compound & symmetry & case & theory & remark & result \\
\hline
Sn2CdPbSe4 & P2/m, monoclinic & neutral point defect V_Sn (site 2 of 2), supercell size: 32 atoms, reference: pure elements & PET-OMat-S (machine-learned potential) & - & defect formation energy 0.93 eV \\
Pb2K2AsSb & P3m1, trigonal & - & MACE-MPA-0 (machine-learned potential) & - & lowest optical phonon frequency at Γ (imaginary shown as negative) 24.54 1/cm \\
AgCuK4Sb2 & C2/m, monoclinic & - & r2SCAN meta-GGA & - & average electron effective mass 0.41 mₑ \\
AlCuIrRu(1 1 0) surface & P4mm, tetragonal & slab thickness = 4.0 Å & r2SCAN+D3(BJ) & - & workfunction 4.91 eV \\
rocksalt indium(III) arsenide & Fm-3m, cubic & point defect Bi_As, site fraction 1/16 & DFT (PBEsol) & - & substitution energy E_sub 0.39 eV \\
Ni4Nb2TaHfSi8 & I4mm, tetragonal & - & HSE06 hybrid DFT & - & magnetic moment 0.18 μ_B/atom \\
Al2Ti5C2N & R-3m, rhombohedral & - & r2SCAN meta-GGA & - & density of states N(E) averaged over approximately EF ± 0.4 eV 0.375 states/eV per atom \\
Ca5SrO6 & C2/m, monoclinic & - & vdW-DF-cx & doubtful & average electron effective mass 0.54 mₑ \\
Zn2Pd8P & P4/mmm, tetragonal & neutral point defect V_Zn, supercell size: 44 atoms, reference: pure elements & r2SCAN meta-GGA & - & defect formation energy 2.70 eV \\
YTiIr2Al & I-4m2 & (100) surface, 8.0 Å film & DFT (PBEsol) & - & density of states N(E) averaged over approximately EF ± 0.2 eV 0.841 states/eV per atom \\
AlGa3P2Sb2 & Pm, monoclinic & neutral point defect V_Sb (next to 1 Al and 3 Ga), calculated in a cell of 32 atoms & HSE06 hybrid DFT & - & calculated largest eigenvalue gap in the neighborhood of the Fermi level 0.405 eV; calculated occupied-unoccupied gap 0.405 eV; total magnetic moment per cell 1 Bohr magnetons; max. atomic spin moment ms 0.180 Bohr magnetons \\
B2Al8P2Sb7As & Pm, monoclinic & - & MVS & - & calculated bandgap energy 0.43 eV \\
CuCr4Te8 & F-43m, cubic & - & SevenNet-l3i5 (machine-learned potential) & - & ν_VRH 0.371; polycrystalline longitudinal sound velocity 2.839 km/s; aggregate shear-wave velocity VS 1.286 km/s; Debye temperature (elastic) 146.0 K \\
Au3Y2Ca & P4/mmm, tetragonal & point defect Ni_Au (14-fold site), site fraction 1/12 & DFT (PBEsol) & - & substitution energy E_sub 1.24 eV \\
TlLu2F7(1 0 0) surface & Cmmm, orthorhombic & slab thickness = 3.4 Å & HISS & - & ionization energy 10.18 eV \\
BiInO3 & Pna21 & (010) surface, 5.6 Å film & HSE06 hybrid DFT & - & electron affinity χ 2.10 eV \\
VNICl3 & P-1, triclinic & ultrathin sheet, thickness of 2 layers & HISS & - & calculated Eg (direct) 3.075 eV \\
In4GaP4As & I-4m2 & (100) surface, 6.2 Å film & HSE06 hybrid DFT & - & electron affinity χ 4.54 eV \\
SnVSSe3 & Pm, monoclinic & ultrathin sheet, thickness of 2 layers & BEEF-vdW & doubtful & spin polarisation of the electronic states near the Fermi level 60.48 % \\
Sc3RhNi2Sn3 & P-62m & (10-10) surface, 12.6 Å film & PET-OMat-S (machine-learned potential) & - & surface formation energy 1.38 J m-2 \\
Al2S2Se & I41md & neutral Se vacancy, 40-atom cell, from the pure elements & PET-OMat-S (machine-learned potential) & - & defect formation energy 2.96 eV \\
VMoSeTe3 & C2/m, monoclinic & - & rVV10 & - & a-axis lattice constant 27.94 Å; b-axis lattice constant 3.555 Å; cell length c 6.167 Å; ρ 6.742 g/cm3; ⟨dNN⟩ 2.621 Å; interaxial angle β in the conventional cell 101.7 degrees \\
CaLaCo4P4 & P4/mmm & (101) surface, 3.5 Å film & vdW-DF-C09 & doubtful: it includes the strain energy of another functional's geometry & surface formation energy 1.83 J m-2 \\
Mg2HgZn2Se5 & R3m & - & PET-OMat-S (machine-learned potential) & - & Voigt–Reuss–Hill shear modulus 18.22 GPa; polycrystalline Young's modulus (Hill) 48.42 GPa; C11 75.03 GPa; C12 33.34 GPa; C13 30.67 GPa; C33 85.98 GPa \\
Ga3ZnCo4 & R-3m, rhombohedral & - & r2SCAN meta-GGA & without LO-TO splitting & top zone-centre optical mode 263 1/cm \\
TeO2 & C2/c & Sc substituting for Te, 1 in 8 & r2SCAN+rVV10 & - & a-axis lattice constant 6.879 Å; b-axis lattice constant 4.975 Å; cell length c 5.337 Å; mean distance between the dopant and its 4 nearest neighbours 2.085 Å; volume change per atom -3.468 % \\
FeMgRb2H6(11-20) surface & P-3m1, trigonal & slab thickness = 9.0 Å & HSE06 hybrid DFT & - & ionization energy 3.88 eV \\
thortveitite-type scandium pyrogermanate & - & point defect Ag_Sc, 12.5% Ag doping & r2SCANh & - & calculated largest eigenvalue gap in the neighborhood of the Fermi level 3.774 eV; calculated occupied-unoccupied gap 1.574 eV \\
Au4Sc(0 0 1) surface & I4/m, tetragonal & slab thickness = 6.0 Å & DFT (PBEsol) & - & surface formation energy 1.52 J m-2 \\
Mg2Zn2S3Se & R3m & Ga substituting for Zn (next to 4 S), 1 in 8 & DFT-LDA & doubtful: the moment doesn't fit the electron count, so bands are partly filled on this k-mesh & total magnetic moment per cell 0.630 Bohr magnetons; max. atomic spin moment ms 0.260 Bohr magnetons \\
W2SO5 & P4mm, tetragonal & - & HSE06 hybrid DFT & - & formation enthalpy -1.76 eV atom⁻¹ \\
Ga6In2P7As & R3m, rhombohedral & point defect B_Ga (site 6 of 6), site fraction 1/18 & B1WC & - & calculated largest eigenvalue gap in the neighborhood of the Fermi level 1.426 eV; calculated occupied-unoccupied gap 1.426 eV \\